Simulation summary

La6Al11TaO28 [No. 5]
functional: r²SCAN
gap's change for 1% of stretch in the plane: -45 meV